Calculated properties

At the r²SCAN+rVV10 level, AlMe2Cl adsorbed on bare TiN(111), ending in Ti (coverage 1.08 per nm², intact) (remark: the slab's magnetism is unchecked; the slab's magnetism is probably much exaggerated; at best metastable, as a reacted form is lower in r2SCAN+rVV10) shows an adsorbate net charge from Bader analysis of -2.12 e, a work function shift upon adsorption of 0.16 eV and a magnitude of the net Hirshfeld spin moment on the adsorbate of 0.13 Bohr magnetons.
According to rev-vdW-DF2, Rh(EtCp) adsorbed on Rh(211) has a q_ads (Bader) of -0.05 e, an adsorption-induced work function change at a coverage of one adsorbate per 1.07 nm² of -0.93 eV and a highest adsorbate normal-mode frequency (harmonic approximation) of 3108 cm^-1.
According to rev-vdW-DF2, SiF2CH3 on Si-terminated Mo5Si3(110) has a q_ads (Bader) of -0.28 e, an adsorption-induced work function change at a coverage of one adsorbate per 1.01 nm² of 0.05 eV and a highest adsorbate normal-mode frequency (harmonic approximation) of 3019 cm^-1.
At the rev-vdW-DF2 level, Ni(Me-amd)2 adsorbed on Ni-terminated δ-Ni2Si(100) (axes b < a < c) precovered with 6.4 CH3 per nm² (1.57 nm² cell, Me-amd: N,N'-dimethylacetamidinate) (remark: the surface itself rearranges; the layer rearranges into a higher form than its reference, and a lower one may exist) shows a q_ads (Bader) of -0.53 e, an adsorbate-induced work function change of -0.69 eV and a highest adsorbate normal-mode frequency (harmonic approximation) of 3061 cm^-1.
According to rev-vdW-DF2, RuO2 adsorbed on Ru(0001) precovered with 7.9 CO per nm² (1.02 nm² cell) has a q_ads (Bader) of -0.73 e, an adsorbate-induced work function change of 0.15 eV and a highest adsorbate normal-mode frequency (harmonic approximation) of 651 cm^-1.
At the r²SCAN+rVV10 level, octafluorocyclobutane adsorbed on amorphous SiO2 with 4.1 Si-CH3 per nm² (coverage 0.69 per nm², intact) (remark: one small patch, and a learned potential made the glass) shows an adsorbate net charge from Bader analysis of -0.03 e and a shift in the local vacuum level above the surface upon adsorption of 0.05 eV.
According to rev-vdW-DF2, RhI adsorbed on the Al/Rh-terminated RhAl(110) surface has a q_ads (Bader) of -1.15 e, an adsorption-induced work function change at a coverage of one adsorbate per 1.01 nm² of -0.17 eV and a highest adsorbate normal-mode frequency (harmonic approximation) of 176 cm^-1.
According to r²SCAN+rVV10, Rh(acac)3 on clean Cu(111) (coverage 0.67 per nm², intact) has an adsorbate net charge from Bader analysis of -0.07 e and a work function shift upon adsorption of -1.34 eV.
According to rev-vdW-DF2, adsorbed CCCCC on the Si-terminated (011) facet of IrSi (axes chosen so that b < a < c) has a q_ads (Bader) of -2.20 e, an adsorption-induced work function change at a coverage of one adsorbate per 1.57 nm² of 0.05 eV and a highest adsorbate normal-mode frequency (harmonic approximation) of 1856 cm^-1.
At the r²SCAN+rVV10 level, ZnEt2 adsorbed on hydroxylated monoclinic ZrO2(-111), with 4.5 bridging OH per nm² (coverage 0.75 per nm², intact) (remark: a bond of the surface opens) shows an adsorbate net charge from Bader analysis of 0.01 e and a shift in the local vacuum level above the surface upon adsorption of 0.11 eV.
According to rev-vdW-DF2, SiH2F adspecies on the Si termination of C54 TiSi2(111) has a q_ads (Bader) of -0.30 e, an adsorption-induced work function change at a coverage of one adsorbate per 1.36 nm² of 0.07 eV and a highest adsorbate normal-mode frequency (harmonic approximation) of 2157 cm^-1.
At the r²SCAN+rVV10 level, adsorbed MoOCl4 on amorphous Al2O3 at an OH coverage of 7.2 groups per nm² (coverage 0.90 per nm², intact) (remark: one small patch, and a learned potential made the glass; the surface is metastable, as it has a lower form) shows an adsorbate net charge from Bader analysis of -0.09 e and a shift in the local vacuum level above the surface upon adsorption of 0.72 eV.
At the r²SCAN+rVV10 level, adsorbed SiH2I2 on amorphous InGaZnO4 at an OH coverage of 6.9 groups per nm² (coverage 0.86 per nm², intact) (remark: one small patch, and a learned potential made the glass; the surface is metastable, as it has a lower form; at best metastable, as a reacted form is lower in r2SCAN+rVV10) shows an adsorbate net charge from Bader analysis of 0.08 e and a shift in the local vacuum level above the surface upon adsorption of 0.41 eV.
According to r²SCAN+rVV10, Hf(NMe2)4 adsorbed on Ir(111), with a quarter layer of O in fcc hollows (2×2) (coverage 0.98 per nm², intact) has an adsorbate net charge from Bader analysis of 0.59 e and a work function shift upon adsorption of -1.61 eV.
According to rev-vdW-DF2, cyclo[C(CC)CHCHCHCHCH] adsorbed on Mo(111) has a q_ads (Bader) of -1.81 e, an adsorption-induced work function change at a coverage of one adsorbate per 1.2 nm² of -0.37 eV and a highest adsorbate normal-mode frequency (harmonic approximation) of 3085 cm^-1.
According to rev-vdW-DF2, MoBr2 adsorbed on Si-terminated hexagonal MoSi2(10-11) (remark: some starts fell apart, so it may be short-lived) has a q_ads (Bader) of -0.61 e, an adsorption-induced work function change at a coverage of one adsorbate per 1.07 nm² of 0.18 eV and a highest adsorbate normal-mode frequency (harmonic approximation) of 289 cm^-1.